Calculated properties

Al0.9B0.1O1.5/GaN interface by r2SCAN with hybrid band edges (remark: a learned potential made the glass; this method failed a lab check: barrier for electrons) → CBO (Al0.9B0.1O1.5 relative to GaN) 2.645 eV
ZnMgS (6.25% Zn)/In0.5625Al0.125Ga0.3125P interface, strained to Ge (110) by HSE06 with spin–orbit coupling → VBO (Zn0.0625Mg0.9375S relative to In0.5625Al0.125Ga0.3125P) -2.023 eV, theoretical energy gap of Zn0.0625Mg0.9375S 4.373 eV, theoretical energy gap of In0.5625Al0.125Ga0.3125P 2.006 eV
AgCl(100) covered by TiAl(110) by r2SCAN+rVV10 (remark: this method failed a lab check: work of separation) → ideal work of separation 1.80 J m⁻²
GaAs/Al0.9375Ga0.0625As0.625P0.375 interface, strained to GaAs (001) by HSE06 with spin–orbit coupling → CBO (Al0.9375Ga0.0625As0.625P0.375 relative to GaAs) -0.044 eV, VBO (GaAs relative to Al0.9375Ga0.0625As0.625P0.375) 0.667 eV, theoretical energy gap of GaAs 1.304 eV, theoretical energy gap of Al0.9375Ga0.0625As0.625P0.375 1.927 eV
Al0.7Ti0.3O1.41N0.16/GaN interface by dielectric-dependent PBE0 (remark: a learned potential made the glass) → theoretical Eg of the dielectric 5.374 eV
GaSb(001) contacted by ZrGa by DFT (r2SCAN) → γ_int 0.71 J m⁻²
Ca2GeO4(010) covered by Ba3SnO(100) by r2SCAN+rVV10 (remark: this method failed a lab check: work of separation) → ideal work of separation 1.17 J m⁻²
Be0.9La0.1O1.05/GaN interface by r2SCAN with hybrid band edges (remark: a learned potential made the glass) → VBO (GaN relative to Be0.9La0.1O1.05) 1.739 eV
film of YPd3(110) on ferroelectric orthorhombic HfO2(110) by r2SCAN+rVV10 with HSE06 band edges (remark: this method failed a lab check: a barrier's change between two metals on one substrate) → n-type barrier height 1.93 eV, p-type barrier height 4.12 eV
interface between Ir(001) and OsO2(110) by r2SCAN+rVV10 → ideal work of separation 2.67 J m⁻², work of adhesion (limited to the metal's work of cohesion) 2.67 J m⁻², equilibrium contact angle 104 °, film–substrate separation 1.60 angstrom
Pm-3m TiRu(110) on Fd-3m Ge(100) by r2SCAN+rVV10 (remark: this method failed a lab check: work of separation) → ideal work of separation 2.88 J m⁻²
I4/mmm MoSi2(001) on P21/m ZrSe3(001) by r2SCAN+rVV10 (remark: this method failed a lab check: work of separation) → ideal work of separation 0.81 J m⁻²
AgGaTe2(110) covered by MoP(10-11) by r2SCAN+rVV10 (remark: this method failed a lab check: work of separation) → ideal work of separation 1.69 J m⁻²
P4/mmm MnPt(001) on Aem2 Bi2TeO5(100) by r2SCAN+rVV10 with HSE06 band edges (remark: this method failed a lab check: a barrier's change between two metals on one substrate) → n-type barrier height 1.76 eV, p-type barrier height 1.33 eV
crystalline W3TaN4/ZrO2, with 7 O/nm² at the interface by r2SCAN with HSE06 band edges (remark: a learned potential made the glass; doubtful) → p-type barrier height 2.974 eV
AlGaN2(000-1) contacted by LaRh2 by r2SCAN with HSE06 band edges (remark: this method failed its lab check) → n-type barrier height 1.74 eV, p-type barrier height 2.45 eV
TiAl2 on c-BN(001) by DFT (r2SCAN) → γ_int 2.43 J m⁻²
La2Hf2O7(110) covered by K2SiF6(110) by r2SCAN+rVV10 → ideal work of separation 0.40 J m⁻², shortest nearest-neighbor distance across the interface 2.49 angstrom, dipole-induced potential shift at the interface 0.06 eV
Sc_Al or Sc_Ga at the Al0.5Ga0.5As/GaAs(001) interface, 1.56×10¹⁴ per cm² by DFT (r2SCAN) → site energy when replacing aluminum in the interior of Al0.5Ga0.5As, with the main interface site taken as zero 0.05 eV, site energy when replacing gallium in the interior of Al0.5Ga0.5As, with the main interface site taken as zero -0.04 eV
interstitial chlorine at the interface of germanium grown on (001)-oriented Si0.25Ge0.75, 1.59×10¹⁴ per cm² by hybrid DFT (HSE06) (remark: another sort of site lies lower; the alloy is an ordered stand-in) → bulk-to-interface segregation energy ΔE_seg (Si0.25Ge0.75 bulk reference) -0.03 eV, E(impurity at interface) − E(impurity in bulk Ge) -0.18 eV, energy to move the impurity from the Si0.25Ge0.75 interior to the germanium interior 0.15 eV
SrAl4O7(100) covered by TaN(10-10) [P-6m2] by r2SCAN+rVV10 → shortest nearest-neighbor distance across the interface 1.93 angstrom, dipole-induced potential shift at the interface 4.33 eV
Y0.6Er0.4O1.5/SiGe interface by DFT (r2SCAN) (remark: a learned potential made the glass; this method failed its lab check) → density of the dielectric 6.437 g/cm^3, electronic dielectric constant of the gate insulator 3.768
S solute in hcp Co at 700 K by DFT (r2SCAN) → grain boundary segregation free energy -0.162 eV, grain boundary segregation energy for the lowest-energy site -0.606 eV, change in crystal volume due to one solute atom 2.096 Å3
I-42d ZnSiAs2(110) on P-3m1 CaMg2Bi2(0001) by r2SCAN+rVV10 → ideal work of separation 0.77 J m⁻², shortest nearest-neighbor distance across the interface 2.52 angstrom, dipole-induced potential shift at the interface 1.41 eV